Calculated properties

Calculations on the neutral Nb_Co defect (next to 6 Co, 2 Nb, 2 Ni and 2 Ta) in TaNbCo₅Ni [P4/mmm] (32-atom cell, from the pure elements) with MACE-MPA-0 (machine-learned potential) yield a defect formation energy of 1.5 eV.
With DFT (PBEsol), we obtain for a neutral O vacancy in KAgO2 [Pmmm] (32-atom cell, from the pure elements) a defect formation energy of 1.6 eV.